Simulation summary

La10Te19 [P42/n] | r²SCAN+rVV10 | G 30 GPa | tensile modulus 77 GPa
Zr₁₅WO₃₂ [P1] | r²SCAN | G 112 GPa | tensile modulus 289 GPa
KB6 [Pm-3m] | r²SCAN | G 113 GPa | tensile modulus 267 GPa
Sc₂InTe₄ [Cmcm] | r²SCAN+rVV10 | G 22 GPa | tensile modulus 58 GPa
La₈Hf₁₅NbIr₁₆ [P4̄m2] | r²SCAN | G 34 GPa | tensile modulus 95 GPa
ScSbS₃ [R3m] | r²SCAN+rVV10 | G 24 GPa | tensile modulus 59 GPa
Ca3Al2TiSi3O13F2 [Cc] | r²SCAN | G 78 GPa | tensile modulus 196 GPa
Pd5B [P21/c] | r²SCAN | G 44 GPa | tensile modulus 121 GPa
Tl₂HgTe₂ [Pbam] | r²SCAN+rVV10 | G 5 GPa | tensile modulus 14 GPa
Ga₄Bi₃As [I4̄2m] | r²SCAN+rVV10 | G 29 GPa | tensile modulus 73 GPa
SrB₄S₇ [Pmn2₁] | r²SCAN | G 54 GPa | tensile modulus 130 GPa
Fe2Cu2Ga [R-3m] | r²SCAN | G 53 GPa | tensile modulus 141 GPa
Rh₂B [Pnma] | r²SCAN | G 58 GPa | tensile modulus 160 GPa
Ti3Ta2C4 [P-3m1] | r²SCAN | G 187 GPa | tensile modulus 453 GPa
Nb₆InBi [Pm3̄] | r²SCAN+rVV10 | G 32 GPa | tensile modulus 90 GPa
geikielite (MgTiO₃) [R3̄] | GGA-PBEsol | G 89 GPa | tensile modulus 227 GPa
Ge₅Te₆ [R3̄m] | r²SCAN+rVV10 | G 10 GPa | tensile modulus 29 GPa
Ti3GaC [Pm-3m] | r²SCAN | G 105 GPa | tensile modulus 260 GPa
YAu [Cmcm] | r²SCAN+rVV10 | G 16 GPa | tensile modulus 46 GPa
Zr3Fe8Al [R3m] | r²SCAN | G 79 GPa | tensile modulus 200 GPa
melilite-type Ba₂CdGe₂O₇ | r²SCAN+rVV10 | G 28 GPa | tensile modulus 75 GPa
HfNb3Al2C2 [P63/mmc] | r²SCAN | G 116 GPa | tensile modulus 286 GPa
tetragonal TiSnO3 [P4mm] | r²SCAN+U+rVV10 | G 46 GPa | tensile modulus 116 GPa
LiNbWO6 [P-421m] | r²SCAN | G 67 GPa | tensile modulus 168 GPa
MgZr₄N₅ [C2/m] | r²SCAN | G 165 GPa | tensile modulus 403 GPa
ErNiSi₂ [Cmcm] | r²SCAN | G 73 GPa | tensile modulus 185 GPa
Cu₄MnTe₄ [P3̄m1] | r²SCAN | G 13 GPa | tensile modulus 33 GPa
LuIn₂ [Cmmm] | r²SCAN | G 40 GPa | tensile modulus 98 GPa
CaAu₃Sn₂ [Pnma] | r²SCAN | G 21 GPa | tensile modulus 58 GPa
BaNd₂ZnO₅ [I4/mcm] | r²SCAN+rVV10 | G 71 GPa | tensile modulus 181 GPa
LaHSiO₃ [P6̄2c] | r²SCAN | G 51 GPa | tensile modulus 131 GPa
Ag₃Sb₄Te₈ [R3̄m] | r²SCAN+rVV10 | G 21 GPa | tensile modulus 56 GPa